- gas-phase dissociative ionization e⁻ + Ru(CO)4(CNMe) → Ru(CO)4 + CNMe⁺ + 2 e⁻, CNMe: methyl isocyanide: B2GP-PLYP-D3(BJ)//ωB97X-D3(BJ) (remark: not checked against measurements) thermochemical threshold energy at 0 K 13.03 eV
- gaseous Mo(PH3), name: (phosphine)molybdenum: binary-encounter-Bethe (BEB) theory on Hartree-Fock orbitals with an ωB97M-V threshold (remark: not checked against measurements; Hartree-Fock's electronic state may differ from DFT's; a species has a lower, rearranged form) electron-impact ionization rate coefficient (Maxwellian electrons, kT = 2 eV) 2.9e-15 m³/s, electron-impact ionization rate coefficient (Maxwellian electrons, kT = 3 eV) 1.1e-14 m³/s, electron-impact ionization rate coefficient (Maxwellian electrons, kT = 5 eV) 3.8e-14 m³/s, electron-impact ionization rate coefficient (Maxwellian electrons, kT = 10 eV) 1.2e-13 m³/s